DFT results

Task: estimate the r²SCAN result for AgCuS4Sc2 (I-42m, #121).
Answer: c13 59.75 GPa, c33 71.08 GPa, c44 15.42 GPa, νH 0.410, polycrystalline P-wave velocity 4.854 km/s and aggregate shear-wave velocity VS 1.899 km/s

Q: What does CHGNet 0.3.0+D3(BJ) (machine-learned potential) give for Br2ILa (Cmc21, #36) (+1% uniaxial deformation along [100]) (remark: doubtful: it relaxed to a cell whose proportions differ from the given one's by over 8%)?
A: The cell volume per atom is 32 Å³/atom.